Calculated properties

vdW-DF-cx run on ordered W₀.₅Mo₀.₅Si₂ (space group Fddd, #70), Pb_{Mo}, 1 of 4 replaced finished: electronic density of states near the Fermi level (within about 0.4 eV) = 0.333 states/eV per atom
GFN1-xTB (tight binding) run on GeSi5C5Sn (space group P3m1), In substituting for Si (site 1 of 5), 1 in 15 finished: electronic density of states near the Fermi level (within about 0.4 eV) = 0.036 states/eV per atom